Simulation summary

harmonic transition-state theory on rev-vdW-DF2 gives the reaction NH3* → NH2* + H* on Rh(211) precovered with 1.7 hfac per nm² (1.78 nm² cell, hfac: hexafluoroacetylacetonate) (remark: this method missed its lab check on clean surfaces' barriers; the layer has a lower arrangement that the search missed; the search may have missed a lower arrangement of the layer) a log10 of the forward rate constant in s⁻¹ (200 °C) of 1.9, a log10 of the forward rate constant in s⁻¹ (300 °C) of 3.8, a log10 of the forward rate constant in s⁻¹ (400 °C) of 5.1 and a log10 of the backward rate constant in s⁻¹ (300 °C, per site at unit coverages) of 3.1.

harmonic transition-state theory on rev-vdW-DF2 predicts that cyclo[CCHCHCHCH]_ad + O_ad → cyclo[CCCHCHCH]_ad + OH_ad on the (100) surface of Ir (remark: this method missed its lab check on barriers) has a log10 of the forward rate constant in s⁻¹ (200 °C, per site at unit coverages) of 2.9, a log10 of the forward rate constant in s⁻¹ (300 °C, per site at unit coverages) of 4.6, a log10 of the forward rate constant in s⁻¹ (400 °C, per site at unit coverages) of 5.8 and a log10 of the backward rate constant in s⁻¹ (300 °C, per site at unit coverages) of 3.8.

harmonic transition-state theory on RPBE//rev-vdW-DF2 predicts that the reaction Al(N(CH3)2)(Me-amd)* → Al(Me-amd)* + N(CH3)2* on Al-terminated NiAl(100) (Me-amd: N,N'-dimethylacetamidinate) has a log10 of the forward rate constant in s⁻¹ (200 °C) of 5.8, a log10 of the forward rate constant in s⁻¹ (300 °C) of 7.2, a log10 of the forward rate constant in s⁻¹ (400 °C) of 8.2 and a log10 of the backward rate constant in s⁻¹ (300 °C, per site at unit coverages) of 3.7.

harmonic transition-state theory on rev-vdW-DF2 predicts that the surface reaction HCHO_ads → CH$_2$_ads + O_ads on Mo(110) with 10.7 × 10¹⁴ cm⁻² of preadsorbed O (1.12 nm² cell) (remark: this method missed its lab check on clean surfaces' barriers; the layer has a lower arrangement that the search missed) has a log10 of the forward rate constant in s⁻¹ (200 °C) of 4.3, a log10 of the forward rate constant in s⁻¹ (300 °C) of 5.9 and a log10 of the forward rate constant in s⁻¹ (400 °C) of 7.0.